With PBEsol on HSE06 geometries, we obtain for the oxygen-oxygen pair (O$_\text{i}$–O$_\text{i}$) in ferroelectric orthorhombic hafnium oxide (charge +1, spin 1/2, about C1 symmetry, nucleus: O with 1 O at 1.43 Å and 2 Hf at 2.07 to 2.11 Å, part of the defect, 2.54 Å from the atom with the most spin) (remark: this charge is never the stable one; the electron may be partly the host's own) an isotropic ¹⁷O HFCC of -1.99 MHz, an anisotropic part b of the ¹⁷O hyperfine interaction (A∥ = a$_{iso}$ + 2b) of -11.4 MHz, a ¹⁷O nuclear quadrupole coupling e²Qq/h of -16.6 MHz and a spin-up minus spin-down electron count in the atom's Voronoi cell of 0.062 electrons. Calculations on the germanium-fluorine pair (Ge$_\text{Al}$–F$_\text{O}$) in alpha-alumina (space group R-3c, rhombohedral) (charge +1, spin 1/2, about C1 symmetry, nucleus: O with 3 Al at 1.85 to 1.98 Å and 1 Ge at 2.13 Å, 2.13 Å from the atom with the most spin) with r2SCAN on HSE06 geometries (remark: this charge is never the stable one; in a test radical the isotropic part was over 25% off the all-electron value) yield an isotropic ¹⁷O HFCC of -73.8 MHz and an anisotropic part b of the ¹⁷O hyperfine interaction (A∥ = a$_{iso}$ + 2b) of -14.8 MHz. Calculations on the vacancy-calcium pair (V$_\text{O}$–Ca$_\text{Zr}$) in monoclinic zirconia (space group P2$_{1}$/c, monoclinic) (charge +1, spin 1/2, on the O site with 3 Zr at a mean 2.09 Å, about C1 symmetry, nucleus: O with 2 Zr at 1.98 to 2.08 Å and 1 Ca at 2.27 Å, 2.83 Å from the atom with the most spin) with PBEsol on HSE06 geometries (remark: this charge is never the stable one) yield an isotropic ¹⁷O HFCC of -5.11 MHz, an anisotropic part b of the ¹⁷O hyperfine interaction (A∥ = a$_{iso}$ + 2b) of -10.7 MHz, a ¹⁷O nuclear quadrupole coupling e²Qq/h of 1.58 MHz and a spin-up minus spin-down electron count in the atom's Voronoi cell of 0.069 electrons. Calculations on N on O's site next to interstitial Li in alpha-quartz SiO2 (space group P3221) (charge -1, spin 1/2, about C1 symmetry, nucleus: O with 2 Si at 1.60 to 1.74 Å and 1 Li at 1.85 Å, 1.74 Å from the atom with the most spin) with DD-PBE0 on HSE06 geometries (remark: this charge is never the stable one) yield an isotropic ¹⁷O HFCC of -176 MHz, an anisotropic part b of the ¹⁷O hyperfine interaction (A∥ = a$_{iso}$ + 2b) of -14.2 MHz, a ¹⁷O nuclear quadrupole coupling e²Qq/h of -4.87 MHz and a spin-up minus spin-down electron count in the atom's Voronoi cell of 0.120 electrons.